compound, space group, case, method, remark, smallest-magnitude principal value of the ⁶⁹Ga hyperfine tensor [MHz], middle principal value of A(⁶⁹Ga) by magnitude [MHz], ⁶⁹Ga principal hyperfine coupling constant (largest in magnitude) [MHz]
wurtzite GaN, P63mc, "Ca on Ga's site next to Si on Ga's site, charge +1, spin 1/2, about C1 symmetry, nucleus: Ga with 4 N at 1.94 to 1.95 Å, 3.38 Å from the atom with the most spin", hybrid DFT (HSE06), the isotropic part lacks core polarization, -10.4, -11.8, -12.3
β-Ga2O3, -, "Ga vacancy next to a Hf atom occupying a Ga lattice site, charge 0, spin 1, on the Ga site with 4 O at a mean 1.84 Å and the Ga site with 4 O at a mean 1.84 Å, about C2h symmetry, nucleus: Ga with 6 O at 1.92 to 2.08 Å, 1.98 Å from the atom with the most spin, mean of 4 alike", hybrid DFT (HSE06), the isotropic part lacks core polarization, -41.3, -41.5, -42.2
zincblende GaP, "F-43m, No. 216", "Si atom occupying a Ga lattice site next to a Si atom occupying a Ga lattice site, charge +1, spin 1/2, about C2v symmetry, nucleus: Ga with 4 P at 2.34 to 2.37 Å, 3.86 Å from the atom with the most spin, mean of 2 alike", hybrid DFT (HSE06), the isotropic part lacks core polarization, 227, 230, 255
zinc-blende GaAs, F-43m, "O on As's site next to Si on Ga's site, charge -1, spin 1/2, about Cs symmetry, nucleus: Ga with 4 As at 2.46 to 2.48 Å, 4.48 Å from the atom with the most spin, mean of 2 alike", hybrid DFT (HSE06), this charge is never the stable one; the isotropic part lacks core polarization, 157, 160, 176